DFT results

clean Ru(0001) surface after uptake of 5.3 S atoms/nm², reaction H2S(g) → S(surface) + H2(g), A = 0.76 nm² per surface cell / rev-vdW-DF2//r²SCAN+rVV10 (remark: r2SCAN+rVV10 missed its lab check) / mean energy change of the reaction on going from zero to this coverage: -2.55 eV
a-InGaZnO (In:Ga:Zn = 3:1:1), O atom (bonded to 4 In; 3.37 Å from the defect) at an O vacancy (charge +2; the missing O was bonded to 4 In; nearest metals In at 2.4 Å, Ga at 2.4 Å, In at 2.6 Å, In at 2.7 Å and In at 2.7 Å) / r2SCAN (remark: such values missed their lab check; a learned potential made the glass; the structure isn't a minimum in HSE06) / ¹⁷O quadrupole coupling constant (C_Q): -2.69 MHz / η$_{Q}$: 0.38
interstitial H segregated to the (114)[1$\bar{1}$0] STGB of C11b-structured MoSi$_{2}$, one impurity atom per 0.81 nm² / PBEsol (remark: not checked against measurements; the fracture surfaces are metastable) / Rice-Wang embrittlement energy per solute atom, signed negative for embrittlers and positive for cohesion enhancers, solute at its lowest-energy site on either fracture surface: -0.58 eV
a-In-Zn-O (cation ratio In:Zn = 1:1), O atom (bonded to 2 In and 2 Zn at 2.01 to 2.23 Å), pristine, quenched model 2 / HSE06 on r²SCAN geometries (remark: such values missed their lab check; a learned potential made the glass) / ¹⁷O quadrupole coupling constant (C_Q): -3.43 MHz
the reaction Ni(tmeda)* → Ni* + tmeda* on Si-terminated NiSi2(111), tmeda: tetramethylethylenediamine / RPBE//rev-vdW-DF2 / reaction barrier measured from the adsorbed reactant: 0.36 eV
4H-SiC (P63mc), Ti on Si's site next to a vacancy of C, 4H polytype, charge -1, spin 1/2, on the hexagonal site of C and the quasi-cubic site of Si, about Cs symmetry, nucleus: Ti with 3 C at 2.07 to 2.19 Å and 1 Si at 2.63 Å, part of the defect and with the most spin / HSE06 (remark: transition-metal guests' couplings missed their lab check; the orbital term is left out, and may be large) / axial component of the ⁴⁷Ti hyperfine tensor, (A∥ − a$_{iso}$)/2: -8.59 MHz
dissociation of adsorbed SiH$_{3}$CH$_{3}$ into adsorbed SiH$_{2}$CH$_{3}$ and an adsorbed H atom on Si-terminated MnP-type RhSi(011) (axes b < a < c) / rev-vdW-DF2 / Si-H separation at the saddle point for the dissociating bond: 1.60 angstrom / abs(ν$_{imag}$) at the TS, rigid slab: 52 cm-1 / transition-state net Bader charge of the adsorbate: 0.05 e / ZPE(TS) − ZPE(reactant state): 0.00 eV
pristine p(2×2)-reconstructed Ge(100) with buckled dimers, Cl atom (in ClMoO2; bonded to Mo) of the adsorbed product of the step MoO2Cl2 → MoO2Cl* + Cl*, surface coverage 0.78 nm⁻² / PBEsol ΔSCF on r²SCAN+rVV10 geometries (remark: its lab check passed, but had no case like this; the product may have lower forms; less sure, as electrons probably drifted into a level that the hole pulls down) / Cl 2p3/2 core-electron binding energy (CEBE) from the adsorbate-free substrate's vacuum level on a scale anchored to one measured line: 203.46 eV
SiH2(NEt2)2 adsorbed on hydroxylated monoclinic HfO2(-111), with 2.3 terminal OH and 2.3 bridging OH per nm², molecularly adsorbed at 0.57 per nm² / r²SCAN+rVV10 / shortest N(adsorbate)-Hf(surface) bond length: 2.33 angstrom / shortest Si(adsorbate)-O(surface) bond length: 1.72 angstrom / largest change in Si–N bond distance upon adsorption: 0.266 angstrom / largest change in C–N bond distance upon adsorption: 0.032 angstrom / largest change in Si–H bond distance upon adsorption: -0.020 angstrom
Pd–W pair (neutral atoms, isolated), lowest electronic state found, unrestricted calculation / scalar-relativistic r²SCAN / ⟨S**2⟩ at r = 1.5 Å: 2.01 / ⟨S**2⟩ at r = 1.6 Å: 6.03 / ⟨S**2⟩ at r = 1.8 Å: 6.04 / ⟨S**2⟩ at r = 2 Å: 6.03 / ⟨S**2⟩ at r = 2.2 Å: 6.05
CsCu4Se3 (P4/mmm), r2SCAN structure / r²SCAN + spin-orbit coupling / average Fermi velocity: 2.93 ×10⁵ m/s
gaseous InCl3(NCMe)⁺, doublet, cation of: (acetonitrile)trichloroindium / ωB97X-D3(BJ) / stockholder (Hirshfeld) charge on In: 0.72 e / lowest Hirshfeld partial charge on any Cl atom: -0.14 e / highest Hirshfeld charge on any Cl atom: 0.02 e / Hirshfeld charge on the acetonitrile ligand: 0.38 e / Hirshfeld N$_{α}$ − N$_{β}$ for the In atom: 0.01 / least positive Hirshfeld spin population of any chlorine atom: 0.00
CCO on Ir(111) / RPBE//rev-vdW-DF2 (remark: the same calculation in rev-vdW-DF2 missed its lab check) / ΔE$_{f}$ (vs. CH$_{4}$(g), H$_{2}$O(g), H$_{2}$(g)): 3.36 eV
YAl$_{3}$N$_{4}$ (Cm, monoclinic), Al-site C, ordered alloy, Wyckoff position 2a, coordinated by 4 N at an average distance of 1.96 Å / HSE06 (remark: the host's gap may be too narrow; this method missed its lab check) / E(+1/−1) - E$_{VBM}$: 2.61 eV / E$_{CBM}$ - E(+1/−1): 1.13 eV
bare copper(111), reaction Hf(NMe2)4 → C8H23HfN4* + H* (by C-H scission; Hf(NMe2)4 = tetrakis(dimethylamido)hafnium) at a full inhibitor layer of butanethiol (bound by BuSH → C4H9S* + ½ H2; 6.1 per nm²), slab cell with a surface area of 1.48 nm² / optB88-vdW//r²SCAN+rVV10 (remark: not checked against measurements; a surface atom is drawn up, over an unknown barrier; from a constrained structure, not a true saddle) / TS energy relative to separated reactants: 2.96 eV / activation barrier from the adsorbed state: 3.68 eV
fcc Cu(111) / ~10 Å melt-quenched Ta$_{2}$ON / fcc Cu(111) junction, energetically lowest of 3 small configurations, bottom layer first, close-packed directions parallel, twinned leads / RPBE (remark: the same calculation in r2SCAN missed its lab check; a learned potential made the glass) / rigid W$_{sep}$ at the weakest rigid cut: 2.06 J/m^2 / relaxed work of separation at the weakest unrelaxed cut: 1.82 J/m^2 / W$_{sep}$ (rigid), lower Cu to Ta$_{2}$ON: 2.71 J/m^2 / rigid work of adhesion of the Ta$_{2}$ON/top Cu interface: 3.56 J/m^2
polar orthorhombic (Pca21) HfO2 with Mg on 3.12% of the cation sites and compensating vacancies on 1.56% of the O sites, (001) film at +2% biaxial strain, one quasi-random Hf31MgO63 cell, single domain, axis 1 the long one and 3 along the polarization as counted from fluorite / r²SCAN+rVV10 (remark: not checked against measurements) / e33 piezoelectric coefficient: -1.91 C/m2 / e31 piezoelectric coefficient: -2.79 C/m2 / e32 piezoelectric coefficient: -1.76 C/m2 / e15 piezoelectric coefficient: -0.54 C/m2 / e24 piezoelectric coefficient: 0.41 C/m2
amorphous In-Zn oxide (In:Zn = 1:2), Zn atom (bonded to 3 O at 1.90 to 1.92 Å), defect-free, quenched sample 2 / r2SCAN (remark: such values missed their lab check; a learned potential made the glass) / electric quadrupole interaction constant C_Q(⁶⁷Zn): 53.0 MHz / η$_{Q}$: 0.16
Cl/Si(100)-(2×1) (1 Cl per dimer atom) vs a-SiO$_{2}$ (OH density 4.1 nm⁻²), initial uptake of Mo(CO)6 with no inhibitor, precursor partial pressure 10 Pa / transition-state theory on HSE06-D3(BJ)//r²SCAN+rVV10 (no better than guessing on published processes) (remark: r2SCAN+rVV10 missed its lab check on sticking probabilities; first steps on ideal surfaces, not a film's selectivity; one patch of a glass that a learned potential made; the slab has a lower form; this approach missed its lab check on selectivity) / decadic logarithm of the rate of uptake on Cl-terminated Si normalised to that on SiO$_{2}$ (150 °C): -8.9 / decadic logarithm of the rate of uptake on Cl-terminated Si normalised to that on SiO$_{2}$ (250 °C): -6.9 / decadic logarithm of the rate of uptake on Cl-terminated Si normalised to that on SiO$_{2}$ (350 °C): -5.6
a free-standing (001) film of 6 cation layers cut from polar orthorhombic (Pca21) HfO2, polar axis c, 1×2 cell, with 2 × (OH⁻ added on the positive face and H⁺ added on the negative face), doped with 1 Ba for Hf and 1 O vacancy per 52 Å² cell, dopants in the outermost cation layer at the polarization's negative face / r²SCAN+rVV10 (remark: not checked against measurements) / solution energy (taking up rock-salt BaO and giving off monoclinic HfO2): -2.253 eV per Ba
Pt$_{2}$Si (diplatinum silicide) (I4/mmm, tetragonal), Pt-on-Si antisite / PBEsol + dilute-defect thermodynamics with r²SCAN vibrations (remark: not checked against measurements) / base-10 logarithm of the equilibrium number of defects per lattice site at 400 °C in the stoichiometric compound: -19.8 / log10 of the equilibrium defect concentration per lattice site at 400 °C with 0.2 at.% excess Pt: -8.2 / log10 of the equilibrium defect concentration per lattice site at 400 °C with 0.2 at.% excess Si: -36.9
acidic Al–Sb hydrolysis (cluster: Al(OH)$_{2}$(H$_{2}$O)-SbH$_{2}$, model for: AlSb, etchant: aq. H$_{3}$O⁺), 3 extra explicit H2O, [etchant] = 1 M, hydrolysis pathway / ωB97M-V/C-PCM//B3LYP-D4 (remark: this method missed its lab check; includes the metal's uptake of water; the metal may hold too few waters) / ΔG$_{RC}$ relative to isolated reactants (T = 25 °C): -13.5 kJ/mol / Gibbs energy of the first transition state relative to the separated reactants (Al-Sb breaks, 25 °C): 31.7 kJ/mol / Gibbs energy of the intermediate relative to the separated reactants (with the bond broken and no new group other than water on the metal, 25 °C): 17.2 kJ/mol / ΔG$_{PC}$ relative to isolated reactants (T = 25 °C): -66.2 kJ/mol
amorphous In-Zn oxide (In:Zn = 2:1), O atom (neighbours In at 2.13 Å (which has 4 O), In at 2.14 Å (5 O), In at 2.20 Å (6 O), In at 2.23 Å (6 O); 3.53 Å from the defect) at an O vacancy holding one H (charge 0; as H on metal; the missing O was bonded to 2 In and 1 Zn; nearest metals In at 2.0 Å, In at 2.0 Å, Zn at 3.0 Å, Zn at 3.3 Å and In at 3.7 Å) / r2SCAN (remark: not checked against measurements; a learned potential made the glass; it may ionize in a larger cell; this form is never the stable one in HSE06) / ¹⁷O isotropic hfcc: -43.7 MHz / smallest-magnitude principal value of the ¹⁷O hyperfine tensor: -33.5 MHz / ¹⁷O hyperfine coupling A$_{yy}$ (intermediate-magnitude principal value): -33.7 MHz / largest-magnitude principal value of the ¹⁷O hyperfine tensor: -63.8 MHz
gas-phase dissociative electron attachment e⁻ + SiH(NHMe) → SiH⁻ + NHMe / PBE0-D3(BJ)//ωB97X-D3(BJ) (remark: not checked against measurements) / E$_{th}$ (thermochemical, 0 K): 2.84 eV